DFT results

Task: estimate the optB88-vdW result for ordered GaSe₀.₅S₀.₅ (No. 156) (ε_biax = -3% in the (0001) plane).
Answer: calculated VBM–CBM gap 1.5 eV

Q: What does HSE give for Sn₂MoS₆ (No. 12) (ε_biax = -1.2% in the (001) plane)?
A: The magnetic moment per atom is 0.2 μB/atom.

Task: estimate the HSEsol result for Al₂BiLaO₆ (No. 132) (at a pressure of 8 GPa) (remark: doubtful: the step to a band edge, which was taken from another method's bands, may not hold here).
Answer: calculated minimum direct band gap 4.400 eV

Q: What does GGA-PBE give for ordered In₀.₅Ga₀.₅As₀.₅Sb₀.₅ (No. 160)?
A: The near-Fermi-level density of states (DOS, window half-width ≈ 0.2 eV) is 0.106 states/eV per atom.